Simulation summary

Crystal  Case  Method  Remark  Result
free-standing (001) slab of polar orthorhombic (Pca21) ZrO₂ with 2 cation layers  1 by 2 cell, polar axis c, positive face gains and negative face loses 1 O²⁻ per 53 Å² cell, face names follow the film's polarization when cut  PBEsol on r2SCAN+rVV10 geometries  not checked against measurements; the film left that phase as it relaxed, and what it became depends on the search; rough, as the bare film leaves this phase  energy change ΔE on adding charges to the faces of the bare film, per pair (negative if exothermic) 0.091 eV
free-standing (001) slab of tetragonal (P42/nmc) HfO₂ with 2 cation layers  indices based on a 3.6 × 3.6 × 5.2 Å unit cell, F substituted for 2 O per 25 Å² on each face, 2 F per O removed  LDA on r2SCAN+rVV10 geometries  not checked against measurements; the film left that phase as it relaxed, and what it became depends on the search; the bare film was held to its symmetry  surface reaction energy for HF on the bare film, per O swapped for 2 F with H₂O eliminated (negative if downhill) -2.459 eV